Simulation summary

Q: What does DD-RSH-CAM give for interstitial Au in beta-Ga2O3 (C2/m) (remark: this charge state isn't settled)?
A: The nearest-neighbour Au–O distance, charge state -1 is 2.18 angstrom.

Q: What does HSE06 hybrid DFT give for an Au_Y center in trigonal yttrium oxyfluoride (remark: this charge state isn't settled)?
A: The nearest-neighbour Au–O distance, charge state +4 is 1.93 angstrom, the off-center displacement of Au (charge state +4) is 0.11 angstrom, the nearest-neighbour Au–O distance, charge state +3 is 1.93 angstrom, the off-center displacement of Au (charge state +3) is 0.12 angstrom, the nearest-neighbour Au–O distance, charge state +2 is 1.90 angstrom and the off-center displacement of Au (charge state +2) is 0.80 angstrom.